First-principles data

inverse Heusler Mn$_2$FeAl, on the lattice of Mn2FeGa by rev-vdW-DF2+SOC (remark: doubtful) → D(E) averaged from about 0.2 eV below to about 0.2 eV above E$_F$ 1.190 states/eV per atom, highest spin moment of any atom 2.280 μ_B, maximum on-site orbital magnetic moment (absolute value) 0.035 μ_B
Si$_3$GeC$_6$ (space group Cm), +0.75% biaxial strain in the (100) plane by OFR2 → V/N 10.3 Å³/atom
Sc$_2$YAlO$_6$ (space group R$\bar{3}$) by mBJ → theoretical band-gap energy 5.71 eV
CuNiGaAl (space group P4mm), on the lattice of PdNiGaAl by SCAN → D(E) averaged from about 0.2 eV below to about 0.2 eV above E$_F$ 0.232 states/eV per atom, average Fermi velocity 8.870 10⁵ m/s
Mg3GeTe4 (space group I-42m) by r2SCAN+rVV10 → ΔE$_f$ -0.67 eV atom⁻¹
TlCdFBr2 (space group P21/m) by LDA (remark: doubtful: it includes the strain energy of another functional's geometry) → ΔE$_f$ -1.37 eV atom⁻¹
Ge2STeSe2 (space group Cm) by r2SCAN+D3(BJ) → highest Gamma-point phonon wavenumber of the calculated cell 395.5 cm-1, mixing energy relative to Ge$_2$SSe$_3$ and Ge$_2$STe$_3$ in the Cm structure 8.548 meV/atom
MoPt$_2$ (space group Immm), -1.5% uniaxial strain along [100], other dimensions held by r²SCAN → D(E) averaged from about 0.2 eV below to about 0.2 eV above E$_F$ 0.587 states/eV per atom, average Fermi velocity 5.504 10⁵ m/s, energy relative to the unstrained structure 5.485 meV/atom, uniaxial tensile stress (negative in compression) -8.122 GPa